{"compound": "AuPd₂Sr₂Ba₂", "space_group": "R3m", "method": "r2SCAN", "density [g/cm³]": 6.316, "average nearest-neighbor distance ⟨dNN⟩ [Å]": 3.299, "lattice parameter along the a axis [Å]": 5.403, "c lattice constant [Å]": 26.82, "average bond length from Sr to its 5 closest atoms [Å]": 3.312, "average bond length from Ba to its 5 closest atoms [Å]": 3.319}
{"compound": "Al₂In₂S₃Se", "system": "2D sheet", "method": "PBEsol", "remark": "doubtful", "electron affinity (EA) [eV]": 4.07}
{"compound": "tetragonal perovskite MnKF₃", "space_group": "I4/mcm", "system": "Au_Mn defect, sublattice concentration 1/8", "method": "PBEsol", "computed widest DOS gap near the Fermi level EF [eV]": 0.741, "computed E_LUMO − E_HOMO [eV]": 0.000}
{"compound": "(001) Ti₂TaO₆ surface", "space_group": "P4₂/mnm", "system": "slab thickness = 4.5 Å", "method": "r2SCAN+D3(BJ)-ATM", "VBM depth below vacuum [eV]": 4.18}
{"compound": "W2Al", "system": "(11-20) film, about 13 Å thick ({110} on the underlying cubic axes), with Pt for the outermost Al", "method": "r2SCAN", "work function [eV]": 5.05}
{"compound": "Ni₅Co₆Ir", "space_group": "Immm", "method": "PET-OMat-S (machine-learned potential)", "formation energy per atom [eV/atom]": 0.01}
{"compound": "TiNi₆Si₃Ge", "space_group": "Amm2", "method": "LDA", "density of states within about 0.4 eV of the Fermi energy [states/eV per atom]": 0.558}
{"compound": "(010) IrY₂Si surface", "space_group": "Amm2", "system": "slab thickness = 10.3 Å", "method": "r2SCAN+D3(BJ)-ATM+SOC", "remark": "doubtful: it includes the strain energy of another functional's geometry", "surface formation energy [J m-2]": 1.62}
{"compound": "BiCu₂La₅", "space_group": "I4/mcm", "method": "r2SCAN", "density of states within about 0.4 eV of the Fermi energy [states/eV per atom]": 1.118}
{"compound": "Zr2Ti3VC6", "space_group": "P4/mmm", "system": "Ta substituting for Ti (site 2 of 2), 1 in 12", "method": "r2SCAN+SOC", "density of states within about 0.4 eV of the Fermi energy [states/eV per atom]": 0.269}
{"compound": "Mo₁₄NbTi", "space_group": "Cmmm", "system": "neutral Nb_Mo defect (site 1 of 6), supercell of 32 atoms", "method": "r2SCAN+D3(BJ)", "density of states within about 0.4 eV of the Fermi energy [states/eV per atom]": 0.516}
{"compound": "orthorhombic CuLa₂O₄", "system": "Cd_La defect, sublattice concentration 1/8", "method": "LDA", "remark": "doubtful: it includes the strain energy of another functional's geometry", "substitution energy [eV]": 6.52}
{"compound": "stannite-type SnCdCu₂Te₄", "system": "W_Cd defect, sublattice concentration 1/4", "method": "r2SCAN", "remark": "doubtful: the moment doesn't fit the electron count, so bands are partly filled on this k-mesh", "net magnetic moment of the simulation cell (spin only) [μB]": 1.179, "largest local spin magnetic moment μ_spin [μB]": 0.821}
{"compound": "(101̄0) Sn₃Co₂RuSc₃ surface", "space_group": "P6̄2m", "system": "slab thickness = 6.4 Å", "method": "HSE06", "density of states within about 0.2 eV of the Fermi energy [states/eV per atom]": 0.323, "spin polarisation of the electronic states near the Fermi level [%]": 3.83, "largest local spin magnetic moment μ_spin [μB]": 1.615}
{"compound": "In₄Y₃", "space_group": "R3̄", "system": "neutral Bᵢ defect, 28-site supercell, μ_Y at the Y-rich limit", "method": "MACE-MPA-0 (machine-learned potential)", "formation energy E_f [eV]": 1.35}
{"compound": "La2CoSi", "space_group": "R3m", "method": "r2SCAN+SOC", "density of states within about 0.4 eV of the Fermi energy [states/eV per atom]": 1.061}